First-principles data

Calculations on CoFe₄ [I4/mmm] with DFT (PBE) yield an average volume per atom of 11.5 Å³/atom.